Compound & Space group & Case & Functional & Result \\
\hline
Au3Ag4Zn2In3 & P3m1, #156 & - & r²SCAN & formation energy per atom 0.01 eV/atom \\
BaPdRhGe2 & F222, #22 & at 1 GPa & r²SCAN & cell volume per atom 21.6 Å³ per atom \\
Ta3WB3 & R3m, #160 & at 3 GPa & MACE-MPA-0 (machine-learned potential) & cell volume per atom 12.6 Å³ per atom \\
LaPdCuCd & R3m, #160 & - & HSE & formation energy per atom -0.53 eV/atom \\